Simulation summary

Formula  Symmetry  Functional  Result
Ba3Rh4In4  I-43m  r2SCAN meta-GGA  EFG tensor eigenvalue Vzz for Ba -16.8 ×10²¹ V/m²; Ba quadrupolar asymmetry parameter ηQ 0.00; modulus of the barium nuclear quadrupole coupling e²Qq/h 96.0 MHz; highest Ba NQR frequency 48.0 MHz; EFG tensor eigenvalue Vzz for Rh -3.09 ×10²¹ V/m²; Rh quadrupolar asymmetry parameter ηQ 0.00
Na2Cu2(P2O7)F2  C2/c  r2SCAN meta-GGA  CBM effective mass 30.00 mₑ
Ti2Co2Pt2ZnAl  P-4m2  r2SCAN meta-GGA  modulus of the zinc nuclear quadrupole coupling e²Qq/h 0.192 MHz; highest Zn NQR frequency 0.058 MHz; EFG tensor eigenvalue Vzz for Al -0.03 ×10²¹ V/m²
K3Au3Bi2  R-3m  r²SCAN+rVV10  energy offset between the first and second valence bands 0.00 eV
NaBeAs  P63/mmc  GW (G₀W₀@r²SCAN)  calculated direct band gap 2.67 eV; QP weight at the VBM 0.77; spectral weight of the quasiparticle peak at the CBM 0.78; calculated band-gap energy (incl. SOC) 2.36 eV; calculated minimum direct band gap with spin-orbit coupling 2.59 eV
Hf2NiAs2  P63/mmc  r2SCAN meta-GGA  optical absorption per unit volume of a small spherical particle in water between 400 and 700 nm 14 μm²/μm³; optical absorption per unit volume of a small spherical particle in water between 700 and 1350 nm 4.5 μm²/μm³
C11H13N5NiOS4  P21  r²SCAN+rVV10  E_form -0.1 eV per atom
Zr2TiPd4Sb4  I-42m  HSE06 hybrid DFT  calculated direct band gap 1.16 eV; calculated band-gap energy (incl. SOC) 0.78 eV; calculated minimum direct band gap with spin-orbit coupling 1.12 eV
V2MoRu  P4/mmm  r2SCAN meta-GGA  orbital-resolved DOS at EF for V 3d (eV⁻¹ per V atom) 0.43; orbital-resolved DOS at EF for Mo 4d (eV⁻¹ per Mo atom) 0.19; orbital-resolved DOS at EF for Ru 4d (eV⁻¹ per Ru atom) 0.21
La6Ge2TeSe3  C2/m  r²SCAN+rVV10  interband imaginary permittivity ε″ at 3 eV 6.4; interband imaginary permittivity ε″ at 5 eV 8.6
Li4ZrF8  Pnma  r²SCAN shifted to the HSE06 gap  refractive index extrapolated to infinite wavelength 1.48; high-frequency dielectric constant 2.19; optical constant n at 589 nm 1.49; birefringence in the long-wavelength limit 0.004; optical birefringence at 589 nm 0.005; Abbe's number 91
Y2CuAl8  P4/mmm  r2SCAN meta-GGA  EFG tensor eigenvalue Vzz for Cu 0.56 ×10²¹ V/m²; Cu quadrupolar asymmetry parameter ηQ 0.00; modulus of the copper nuclear quadrupole coupling e²Qq/h 2.99 MHz; highest Cu NQR frequency 1.50 MHz